First-principles data

r2SCAN+rVV10 gives MgMoB₄(0001) (P6/mmm, no. 191) a specific surface energy of 2.03 J m⁻².